hexagonal ordered SrGa1.5Al0.5 (P-6m2, no. 187), Al_i (q = 0), 24-atom simulation cell | DFT-r2SCAN | mean density of states in a window of roughly ±0.4 eV centred on E_F 0.409 states/eV per atom
trigonal Fe5Co7 (P3m1, no. 156) | DFT-HSE06 | mean density of states in a window of roughly ±0.4 eV centred on E_F 0.437 states/eV per atom | DOS spin polarization near E_F -48.21 % | largest local magnetic moment (spin contribution) 3.219 μ_B
layered perovskite Sr2RuO4 (I4/mmm, no. 139), Y_Ru, 1/5 substitution | DFT-r2SCAN | mean density of states in a window of roughly ±0.4 eV centred on E_F 0.419 states/eV per atom
tetragonal FeCo5Ga2 (I4/mmm, no. 139), Al_Ga, 1/8 substitution | r2SCAN+rVV10 | mean density of states in a window of roughly ±0.4 eV centred on E_F 0.597 states/eV per atom | DOS spin polarization near E_F -47.22 % | net spin magnetisation per cell 43.6 μ_B | largest local magnetic moment (spin contribution) 3.072 μ_B
MnGaGe (P4/nmm) | DFT-HSE06 | mean density of states in a window of roughly ±0.4 eV centred on E_F 0.287 states/eV per atom | DOS spin polarization near E_F -18.02 % | largest local magnetic moment (spin contribution) 3.826 μ_B [experiment: ordered moment 1.66 μB (Cu2Sb type, for Mn, M(I) site)]
orthorhombic MoRu6Al5 (Immm, no. 71), Ag_Ru (next to 7 Al and 1 Mo), 1/12 substitution | DFT-PBEsol (remark: doubtful: it relaxed to a cell whose proportions differ from the given one's by over 8%) | mean density of states in a window of roughly ±0.4 eV centred on E_F 0.384 states/eV per atom
alpha′-Ag3In | PBEsol+D3(BJ) (remark: doubtful) | mean density of states in a window of roughly ±0.4 eV centred on E_F 0.326 states/eV per atom
PdNiGe (P4/nmm) | r2SCAN+rVV10 | mean density of states in a window of roughly ±0.4 eV centred on E_F 0.207 states/eV per atom
BaCu2Al3 (P6/mmm), neutral Cu vacancy, 36-atom cell | DFT-PBEsol | mean density of states in a window of roughly ±0.4 eV centred on E_F 0.408 states/eV per atom
tetragonal Co2B (I4/mcm, no. 140), Pd_Co, 1/16 substitution | DFT-PBEsol | mean density of states in a window of roughly ±0.4 eV centred on E_F 1.024 states/eV per atom | DOS spin polarization near E_F -46.01 % | net spin magnetisation per cell 13.54 μ_B | largest local magnetic moment (spin contribution) 1.209 μ_B
rhombohedral Ru3PtGa4 (R-3m, no. 166) | OFR2 | mean density of states in a window of roughly ±0.4 eV centred on E_F 0.387 states/eV per atom
corundum-type V2O3 | MVS | mean density of states in a window of roughly ±0.4 eV centred on E_F 0.654 states/eV per atom | DOS spin polarization near E_F 97.02 % | largest local magnetic moment (spin contribution) 1.852 μ_B [experiment: ordered moment 1.2 μB (for V)]
trigonal Sr9In3O2 (P-3, no. 147), Ga_In (site 1 of 2), 1/9 substitution | r2SCAN+SOC | mean density of states in a window of roughly ±0.4 eV centred on E_F 0.772 states/eV per atom
Sc4Sb3Se (Cmmm), neutral Sc interstitial, 32-atom cell | DFT-HSE06 | mean density of states in a window of roughly ±0.4 eV centred on E_F 0.318 states/eV per atom
Co3Si3Ge (Cm) | DFT-PBEsol | mean density of states in a window of roughly ±0.4 eV centred on E_F 0.753 states/eV per atom | highest Gamma-point phonon wavenumber of the calculated cell 411.5 cm⁻¹
trigonal Ti2C (P-3m1, no. 164) | DFT (LDA) | mean density of states in a window of roughly ±0.4 eV centred on E_F 0.897 states/eV per atom
hexagonal Mg2Rh (P-62m, no. 189), In_Mg (12-fold site), 1/18 substitution | rVV10 | mean density of states in a window of roughly ±0.4 eV centred on E_F 0.359 states/eV per atom
tetragonal SrMgPt2Sn (I-4m2, no. 119), Mg_Pt (q = 0), 25-atom simulation cell | optPBE-vdW | mean density of states in a window of roughly ±0.4 eV centred on E_F 0.483 states/eV per atom
BaIrSnGe (P4/nmm) | SOGGA | mean density of states in a window of roughly ±0.4 eV centred on E_F 0.435 states/eV per atom
tetragonal Hf2VIn (P4/mmm, no. 123), Ta_V, 1/8 substitution | DFT-HSE06 | mean density of states in a window of roughly ±0.4 eV centred on E_F 0.730 states/eV per atom
B2 RhIn, Bi_In, 1/16 substitution | DFT-HSE06 | mean density of states in a window of roughly ±0.4 eV centred on E_F 0.492 states/eV per atom
trigonal La3PdAl3Si2 (P31m, no. 157) | DFT-r2SCAN | mean density of states in a window of roughly ±0.4 eV centred on E_F 0.462 states/eV per atom
YRhNiB2C (I-4m2), neutral Rh-on-Ni antisite, 30-atom cell | vdW-DF2 | mean density of states in a window of roughly ±0.4 eV centred on E_F 0.236 states/eV per atom
SrCaInN (Cmcm), Pb substituting for Ca, 1 in 8 | DFT-PBEsol | mean density of states in a window of roughly ±0.4 eV centred on E_F 0.331 states/eV per atom